DFT results

* tetragonal SiS2, B_Si center, defect formation energy minimized over growth conditions: r²SCAN with HSE06 band edges (remark: further charges may be stable) formation energy at the VBM for charge state +1 0.65 eV, formation energy at the VBM for charge state 0 1.60 eV, formation energy at the VBM for charge state -1 2.62 eV
* In2Se2S (space group I41md, no. 109), Sn_In center, defect formation energy minimized over growth conditions: r²SCAN+rVV10 with HSE06 band edges formation energy at the VBM for charge state +1 -0.73 eV, formation energy at the VBM for charge state -1 2.07 eV